First-principles data

Mn₂HfAs₂ (space group I4/mmm) by r2SCAN → near-Fermi-level density of states (DOS, window half-width ≈ 0.2 eV) 0.747 states/eV per atom, isotropic shear modulus μ (Hill approximation) 60.12 GPa, VRH Young's modulus 162.3 GPa, elastic stiffness c11 259.3 GPa, elastic stiffness c12 132.7 GPa, elastic stiffness c13 137.5 GPa
EuRh2 (space group Fd-3m), -3.6% biaxial strain in the (001) plane by PBEsol+SOC → near-Fermi-level density of states (DOS, window half-width ≈ 0.2 eV) 2.434 states/eV per atom, maximum atom-resolved spin moment 6.352 μB, maximum magnitude of the site-projected orbital moment 0.665 μB
SnTiS₂Se₂ (space group C2/m), under biaxial strain of +1.6% in the (100) plane, other dimensions fixed by HSE06 → near-Fermi-level density of states (DOS, window half-width ≈ 0.2 eV) 0.108 states/eV per atom
Al₃Ru₄Nb (space group P4/mmm) by HSE06 → near-Fermi-level density of states (DOS, window half-width ≈ 0.2 eV) 0.323 states/eV per atom, isotropic shear modulus μ (Hill approximation) 125.8 GPa, VRH Young's modulus 321.3 GPa, elastic stiffness c11 424.7 GPa, elastic stiffness c12 153.1 GPa, elastic stiffness c13 142.3 GPa
TlU₂Se₆ (space group Immm), under biaxial strain of +3.6% in the (001) plane, other dimensions fixed by HSE06 → near-Fermi-level density of states (DOS, window half-width ≈ 0.2 eV) 0.092 states/eV per atom, spin polarization near E_F 6.49 %, maximum atom-resolved spin moment 1.939 μB
ZnNi₃Sr₂Ge₄ (space group P4̄m2), at the lattice parameters of Sr₂Pt₃ZnGe₄ by PBEsol → near-Fermi-level density of states (DOS, window half-width ≈ 0.2 eV) 0.544 states/eV per atom
In₄N₂AsSb (space group Pmm2) by r2SCAN → near-Fermi-level density of states (DOS, window half-width ≈ 0.2 eV) 0.146 states/eV per atom
Bi₂CoZr₃Hf₃ (space group P6̄2m) by LDA → near-Fermi-level density of states (DOS, window half-width ≈ 0.2 eV) 0.769 states/eV per atom
Pt₂Ta (space group Fd3̄m), at the lattice parameters of TaCo₂ by BLYP → near-Fermi-level density of states (DOS, window half-width ≈ 0.2 eV) 0.732 states/eV per atom
Mg₅Eu (space group P6/mmm) by r2SCAN → near-Fermi-level density of states (DOS, window half-width ≈ 0.2 eV) 1.041 states/eV per atom, spin polarization near E_F 45.74 %, maximum atom-resolved spin moment 6.582 μB
Heusler SnCuNi₂, uniaxial strain ∥ [110]: +1% by SOGGA11 → near-Fermi-level density of states (DOS, window half-width ≈ 0.2 eV) 0.650 states/eV per atom, average Fermi velocity 5.296 10⁵ m/s, strain energy 0.103 meV atom⁻¹, axial stress under uniaxial loading (tensile positive) 0.043 GPa
CaLaRu4Ge4 (space group P4/mmm) by PBEsol → near-Fermi-level density of states (DOS, window half-width ≈ 0.2 eV) 0.515 states/eV per atom, isotropic shear modulus μ (Hill approximation) 57.28 GPa, VRH Young's modulus 148.7 GPa, elastic stiffness c11 204.9 GPa, elastic stiffness c12 92.36 GPa, elastic stiffness c13 86.81 GPa
InCr₂VB₄ (space group Pmmm) by PBEsol → near-Fermi-level density of states (DOS, window half-width ≈ 0.2 eV) 0.516 states/eV per atom
Ag₃Cd (space group P6₃/mmc), +1.5% (0001) biaxial strain by MVS → near-Fermi-level density of states (DOS, window half-width ≈ 0.2 eV) 0.252 states/eV per atom
TaVPt8 (space group Cmmm), on the lattice of ZrTaPt8 by r2SCAN (remark: doubtful: the average over energy may be far from the value at the Fermi level itself, and can even change the other way) → near-Fermi-level density of states (DOS, window half-width ≈ 0.2 eV) 1.162 states/eV per atom
CuMg₂ (space group P3̄m1) by WC → near-Fermi-level density of states (DOS, window half-width ≈ 0.2 eV) 0.349 states/eV per atom
Co2Pt (space group Cmcm), -3.6% uniaxial strain along [100] by PBEsol → near-Fermi-level density of states (DOS, window half-width ≈ 0.2 eV) 0.790 states/eV per atom, spin polarization near E_F -62.49 %, maximum atom-resolved spin moment 1.737 μB, orbital magnetic moment of the most magnetic element 0.053 μB, strain energy 12.96 meV atom⁻¹, axial stress under uniaxial loading (tensile positive) -9.925 GPa
Nb₃V₅ (space group P4/mmm) by r2SCAN → near-Fermi-level density of states (DOS, window half-width ≈ 0.2 eV) 1.540 states/eV per atom
TiSiGe (space group Fdd2) by PBEsol → near-Fermi-level density of states (DOS, window half-width ≈ 0.2 eV) 0.367 states/eV per atom
Mn5CoNi (space group R3m), +2% biaxial strain in the (0001) plane by SG4 → near-Fermi-level density of states (DOS, window half-width ≈ 0.2 eV) 1.520 states/eV per atom
NiCoIrV (space group Pmmm) by LDA (VWN) → near-Fermi-level density of states (DOS, window half-width ≈ 0.2 eV) 0.720 states/eV per atom, average Fermi velocity 2.730 10⁵ m/s, spin polarization near E_F -20.71 %, maximum atom-resolved spin moment 0.629 μB
4H hexagonal metallic silver, uniaxial strain ∥ [112̄0]: -1% by LDA → near-Fermi-level density of states (DOS, window half-width ≈ 0.2 eV) 0.278 states/eV per atom, average Fermi velocity 13.61 10⁵ m/s, strain energy 0.566 meV atom⁻¹, axial stress under uniaxial loading (tensile positive) -1.355 GPa
Co₃Cr (space group P6₃/mmc) by r2SCAN → near-Fermi-level density of states (DOS, window half-width ≈ 0.2 eV) 1.176 states/eV per atom
Al₃Cu₂Co (space group P3̄m1), at the lattice parameters of PtCu₂Al₃ by MVS → near-Fermi-level density of states (DOS, window half-width ≈ 0.2 eV) 0.307 states/eV per atom
ZrPdAuIn (space group F-43m), +2% biaxial strain in the (111) plane by LDA → near-Fermi-level density of states (DOS, window half-width ≈ 0.2 eV) 0.466 states/eV per atom, average Fermi velocity 5.644 10⁵ m/s
SnAu₆Rb₂Si (space group R3m) by PBEsol → near-Fermi-level density of states (DOS, window half-width ≈ 0.2 eV) 0.203 states/eV per atom
Al₄MgLi (space group F4̄3m) by HSE06 (remark: doubtful) → near-Fermi-level density of states (DOS, window half-width ≈ 0.2 eV) 0.462 states/eV per atom
Ni₄HfS₄ (space group I4̄2m), +1% (110) biaxial strain by r2SCAN+rVV10 → near-Fermi-level density of states (DOS, window half-width ≈ 0.2 eV) 0.826 states/eV per atom, strain energy 1.291 meV atom⁻¹, average in-plane stress (tensile positive) 1.319 GPa
MoPtS₄ (space group C2/m) by rev-vdW-DF2 → near-Fermi-level density of states (DOS, window half-width ≈ 0.2 eV) 0.534 states/eV per atom
InAlCu₂Y (space group I4mm), 5 GPa by r2SCAN-L → near-Fermi-level density of states (DOS, window half-width ≈ 0.2 eV) 0.514 states/eV per atom
MoGd₂O₂ (space group I4/mmm), uniaxial strain ∥ [001]: -1% by PBEsol → near-Fermi-level density of states (DOS, window half-width ≈ 0.2 eV) 0.686 states/eV per atom, spin polarization near E_F -78.18 %, maximum atom-resolved spin moment 6.806 μB, strain energy 0.221 meV atom⁻¹, axial stress under uniaxial loading (tensile positive) -0.590 GPa
Al₃CoPt₂ (space group P4/mmm) by SCAN+rVV10 → near-Fermi-level density of states (DOS, window half-width ≈ 0.2 eV) 0.384 states/eV per atom